Computed values

formula, symmetry, system, theory, result
Ba₃CaMoO₇, "P2₁/m, #11", -, r2SCAN with independent particles and HSE06's gap, IPA optical dielectric constant 4.43; V-number 17.0; polarization anisotropy of the absorption onset 0.05 eV; theoretical maximum solar cell efficiency for a film 500 nm thick 1.9 %; α(589 nm) 0.00 per μm
CsCuZrSe3, Cmcm, "gap: own, wavelength: 589, thickness: 500", r2SCAN+rVV10 with independent particles and r2SCAN+rVV10's gap, IPA optical dielectric constant 9.37
AsSeI, "P3m1, #156", "gap: own, wavelength: 589, thickness: 500", r2SCAN with independent particles and r2SCAN's gap, IPA optical dielectric constant 14.18
KAuBr₃, "C2/m, #12", -, r2SCAN+rVV10 with independent particles and HSE06's gap, IPA optical dielectric constant 7.44; polarization anisotropy of the absorption onset 0.58 eV
YOBr₂, "C2/m, #12", -, r2SCAN+rVV10 with independent particles and HSE06's gap, IPA optical dielectric constant 3.97; V-number 24.3; α(589 nm) 0.00 per μm
Cs₂TeI₂Cl₄, "I4/mmm, #139", -, r2SCAN+rVV10 with independent particles and HSE06's gap, IPA optical dielectric constant 4.96; polarization anisotropy of the absorption onset 0.01 eV; theoretical maximum solar cell efficiency for a film 500 nm thick 11.8 %; α(589 nm) 0.00 per μm
InSb2Se4Cl, C2/m, -, r2SCAN+rVV10 with independent particles and HSE06's gap, IPA optical dielectric constant 10.98; polarization anisotropy of the absorption onset 0.29 eV; α(589 nm) 2.31 per μm
UOCl4, I4/m, -, "an independent-particle absorption spectrum (r2SCAN+D4, shifted to HSE06's gap)", IPA optical dielectric constant 4.04; zero-frequency birefringence at the independent-particle level 0.150; zero-frequency IPA refractive index n(0) 2.01; V-number 10.1; calculated optical absorption edge minus bandgap 0.19 eV